HSE06+D3 run on Au2Bi2O2SSe in #99 finished: density = 11.04 g/cm³, mean distance to the nearest neighbour = 2.518 Å, lattice constant a = 3.918 Å, lattice constant c = 9.353 Å, mean distance from the Au site to its 8 nearest neighbours = 2.756 Å
DFT (PBEsol) run on Co4GePtSi4V2 in #107 finished: density = 8.562 g/cm³, mean distance to the nearest neighbour = 2.413 Å, lattice constant a = 3.767 Å, lattice constant c = 19.61 Å, mean distance from the V site to its 13 nearest neighbours = 2.697 Å
DFT (PBEsol) run on AsCaCu2Sb in #156 finished: density = 5.863 g/cm³, mean distance to the nearest neighbour = 2.508 Å, lattice constant a = 3.976 Å, lattice constant c = 7.527 Å, mean distance from the Cu site to its first shell of neighbours = 2.563 Å
DFT (r2SCAN) run on CoPdGeSi3 in R3m finished: density = 6.107 g/cm³, mean distance to the nearest neighbour = 2.325 Å, lattice constant a = 3.842 Å, lattice constant c = 20.57 Å, mean distance from the Pd site to its 8 nearest neighbours = 2.541 Å
DFT (PBEsol) run on AlRu6Ti in #25 finished: density = 10.37 g/cm³, mean distance to the nearest neighbour = 2.595 Å, lattice constant a = 4.288 Å, lattice constant b = 5.373 Å, lattice constant c = 4.736 Å, mean distance from the Ru site to its 12 nearest neighbours = 2.683 Å
DFT (r2SCAN) run on AgNb in #123 finished: density = 9.638 g/cm³, mean distance to the nearest neighbour = 2.758 Å, lattice constant a = 2.758 Å, lattice constant c = 4.547 Å, mean distance from the Ag site to its 12 nearest neighbours = 2.916 Å
DFT (r2SCAN) run on Ag5Hg4 in #139 finished: density = 12.65 g/cm³, mean distance to the nearest neighbour = 2.929 Å, lattice constant a = 9.073 Å, lattice constant c = 4.280 Å, mean distance from the Hg site to its 12 nearest neighbours = 3.061 Å
DFT (r2SCAN) run on BeGeNa2O4 in #82 finished: density = 3.578 g/cm³, mean distance to the nearest neighbour = 1.834 Å, lattice constant a = 4.978 Å, lattice constant c = 7.178 Å, mean distance from the Na site to its 4 nearest neighbours = 2.323 Å
DFT (r2SCAN) run on NiO6Pb2W in #12 finished: density = 9.956 g/cm³, mean distance to the nearest neighbour = 2.075 Å, lattice constant a = 9.706 Å, lattice constant b = 5.613 Å, lattice constant c = 5.666 Å, β of the conventional cell = 125.5 °
DFT (r2SCAN) run on Pd3V in #221, biaxially strained by -1% in the (001) plane finished: density = 10.62 g/cm³, mean distance to the nearest neighbour = 2.714 Å, shortest distance from V to its first shell of neighbours = 2.714 Å, longest distance from V to its first shell of neighbours = 2.747 Å
DFT (PBEsol) run on AlGaIrNi in #216 finished: density = 11.14 g/cm³, mean distance to the nearest neighbour = 2.563 Å, lattice constant a = 5.918 Å, mean distance from the Al site to its 8 nearest neighbours = 2.563 Å
DFT (r2SCAN) run on AuCuGe2Sr in #119 finished: density = 8.210 g/cm³, mean distance to the nearest neighbour = 2.710 Å, lattice constant a = 4.375 Å, lattice constant c = 10.43 Å, mean distance from the Au site to its 4 nearest neighbours = 2.564 Å
DFT (PBEsol) run on Co2Ni2Ru3 in #166 finished: density = 10.72 g/cm³, mean distance to the nearest neighbour = 2.498 Å, lattice constant a = 2.589 Å, lattice constant c = 43.12 Å, mean distance from the Ni site to its 12 nearest neighbours = 2.522 Å
r²SCAN+D3(BJ) run on S5SeSn3 in #156 finished: density = 4.806 g/cm³, mean distance to the nearest neighbour = 2.631 Å, lattice constant a = 3.607 Å, lattice constant c = 18.25 Å, mean distance from the Sn site to its 6 nearest neighbours = 2.637 Å
DFT (r2SCAN) run on P4Zr3 in #220 finished: density = 5.374 g/cm³, mean distance to the nearest neighbour = 2.700 Å, lattice constant a = 7.891 Å, mean distance from the P site to its 9 nearest neighbours = 2.810 Å
DFT (PBEsol) run on Co2Lu2O3Se2 in #139 (remark: not the ground state) finished: density = 8.642 g/cm³, mean distance to the nearest neighbour = 2.182 Å, lattice constant a = 3.788 Å, lattice constant c = 18.04 Å, mean distance from the Co site to its 2 nearest neighbours = 1.894 Å